formula, symmetry, system, theory, remark, result
CdZn2O3, Cmc21, "(010) surface, on: cation", DFT-r2SCAN, -, adsorption energy of NH3 on a metal or metalloid ion -1.27 eV
(011)-oriented Ti15VO24 surface, P1, -, r2SCAN+U, -, adsorption energy of NH3 on a metal or metalloid ion -1.19 eV
(100)-oriented NaCaAsO4 surface, Pnma, on: cation, DFT-r2SCAN, -, adsorption energy of NH3 on a metal or metalloid ion -1.10 eV
(100)-oriented MnVO3-II surface, -, -, r2SCAN+U, with the NH3 split, adsorption energy of NH3 on a metal or metalloid ion -1.10 eV
Ca3V2O7, Cmc21, (010) surface, r2SCAN+U, -, adsorption energy of NH3 on a metal or metalloid ion -0.74 eV
(31-1)-oriented Mn5O8 surface, C2/m, on: cation, r2SCAN+U, -, adsorption energy of NH3 on a metal or metalloid ion -1.38 eV
(010)-oriented orthorhombic CrVO4 surface, Cmcm, on: cation, r2SCAN+U, -, adsorption energy of NH3 on a metal or metalloid ion -1.52 eV
(110)-oriented CaZrGeO5 surface, P-1, -, DFT-r2SCAN, -, adsorption energy of NH3 on a metal or metalloid ion -1.18 eV
Ca2NiCoSi4O12, C2, (110) surface, r2SCAN+U, -, adsorption energy of NH3 on a metal or metalloid ion -1.27 eV
(100)-oriented BiNiO4 surface, I4_1md, -, r2SCAN+U, -, adsorption energy of NH3 on a metal or metalloid ion -1.36 eV
(111)-oriented In3VO6 surface, Ia-3, on: cation, r2SCAN+U, with the NH3 split, adsorption energy of NH3 on a metal or metalloid ion -1.65 eV; adsorption energy of H2O on a metal or metalloid ion less that of NH3 0.65 eV
(10-10)-oriented Ba3Sc2WO9 surface, P-3m1, -, DFT-r2SCAN, with the NH3 split, adsorption energy of NH3 on a metal or metalloid ion -1.31 eV